Task: estimate the HSE06 result for the Ru-Pt compound Ru2Pt3 in #166 (under biaxial strain of +2.4% in the (0001) plane).
Answer: volume 15 Å³/atom

Task: estimate the r2SCAN result for K2ScSbTe3S in #6 (-1.2% [001] uniaxial strain).
Answer: energy relative to the unstrained cell 0.610 meV/atom and uniaxial stress, positive in tension -0.506 GPa

Q: What does LDA (VWN) give for the La-Hf-Ni compound LaHfNi in #129?
A: The density of states within about 0.2 eV of the Fermi level is 0.899 states/eV per atom.

Task: estimate the HSE06 result for the Sr-Ca-Li compound SrCaLi in #129 (remark: without LO-TO splitting).
Answer: highest zone-center phonon frequency 242 cm-1